Calculated properties

Formula  Space group  Case  Method  Result
Cs2TlFeF6  Fm-3m, cubic  -  r²SCAN+U  theoretical minimum direct energy gap 2.98 eV
ThTi2O6 (thorium titanate)  C2/c, monoclinic  -  HSE06  theoretical minimum direct energy gap 5.06 eV; theoretical E_g (with SOC) 4.87 eV
RaVSe3  Cmc2_1, orthorhombic  -  r2SCAN  formation energy -1.5 eV per atom
YAlO3  Pnma  -  DD-r²SCANH with spin-orbit coupling  energy by which the lowest direct gap exceeds the band gap with the DD-r2SCANH functional 0.00 eV
kesterite copper zinc germanium sulfide  -  temperature: 300, bands: hse06, carriers: electrons, doping: 19  strained cells' levels (r²SCAN, without spin-orbit coupling)  electron deformation potential 6.3 eV
ZrCu4Al2  I4/mmm, tetragonal  -  r2SCAN  G-modulus 73 GPa; Young's modulus 187 GPa
MgAl2GeN4  Pmn21  gap: HSE06, wavelength: 589, thickness: 500  an independent-particle absorption spectrum (r²SCAN, shifted to HSE06's gap)  theoretical absorption onset relative to the band gap 0.07 eV; refractive index at a wavelength of 589 nm 2.08; Δn(589 nm) 0.033
SrMg2N2  P-3m1  -  r2SCAN  BTE-calculated LTC along the a axis at 300 K using r2SCAN 12.05 W/(m K); r2SCAN lattice thermal conductivity κ_L in the b direction at 300 K from the phonon Boltzmann equation 12.05 W/(m K); κ_L,c(300 K) from DFT (r2SCAN) + phonon BTE 7.96 W/(m K); phonon MFP at 50% of cumulative κ_L at 300 K from the Boltzmann transport equation with r2SCAN 45.8 nm; average lattice thermal conductivity κ_L at 300 K without isotope scattering (Boltzmann transport equation, r2SCAN) 10.87 W/(m K); 4-phonon to total scattering rate ratio for heat-carrying modes (phonon BTE, r2SCAN, 300 K) 7.0 %